First-principles data

monoclinic Au4 Bi3 Na2 Rb6 Sb1 in Cm; PBEsol; average electron effective mass 0.28 m_0